Simulation summary

Crystal & Symmetry & Method & Result \\
\hline
lead cadmium sulfide Pb$_2$CdS$_3$ & Immm & MACE-MPA-0 (machine-learned potential) & G$_{Hill}$ 16.29 GPa; Hill Young's modulus E$_H$ 44.28 GPa; Hill-averaged Poisson ratio 0.359; longitudinal wave velocity of the polycrystalline aggregate 3.275 km/s; transverse elastic wave velocity in the polycrystal 1.536 km/s; Debye temperature (elastic) 176.1 K \\
sodium strontium indium iodide NaSr$_2$InI$_6$ & R3 & MACE-MPA-0 (machine-learned potential) & G$_{Hill}$ 4.92 GPa; Hill Young's modulus E$_H$ 13.26 GPa; single-crystal elastic constant C11 19.45 GPa; single-crystal elastic constant C12 11.52 GPa; single-crystal elastic constant C13 11.94 GPa; single-crystal elastic constant C33 20.52 GPa \\